First-principles data

1. La2PbSnO6 [P4/mmm]: r2SCAN meta-GGA (remark: doubtful) density of states within about 0.2 eV of the Fermi level 0.637 states/eV per atom
2. NaLiSb₂Se₄ [Cm, No. 8]: PET-OMat-S (machine-learned potential) lowest optical phonon at the zone centre (negative if imaginary) -44.34 cm⁻¹
3. Mg₄ZrSnO₈ [P2/m, No. 10]: r2SCAN meta-GGA lattice constant a 5.139 Å, lattice constant b 3.092 Å, lattice constant c 9.915 Å, density 4.587 g/cm³, mean distance to the nearest neighbour 2.030 Å, β of the conventional cell 90.44 °
4. Sr₃Ti₂SnO₉ [P4/mmm, No. 123]: optB88-vdW energy of formation -3.22 eV per atom